Calculated properties

Formula & Symmetry & Method & Magnetic moment [μB per atom] \\
\hline
InPtFeO5 & P1, no. 1 & r2SCAN+U & 0.00 \\